SrMg2Al9 (R-3m) was studied in r²SCAN, where its interband part of Im ε(ω) at a photon energy of 0.5 eV equals 189, its interband part of Im ε(ω) at a photon energy of 0.75 eV equals 103, its interband part of Im ε(ω) at a photon energy of 1 eV equals 62, its interband part of Im ε(ω) at a photon energy of 1.25 eV equals 41, its interband part of Im ε(ω) at a photon energy of 1.5 eV equals 34 and its interband part of Im ε(ω) at a photon energy of 2 eV equals 26.
Y5CSe4 (I4/mmm) was studied in r²SCAN, where its interband part of Im ε(ω) at a photon energy of 3 eV equals 4.0 and its interband part of Im ε(ω) at a photon energy of 5 eV equals 6.5.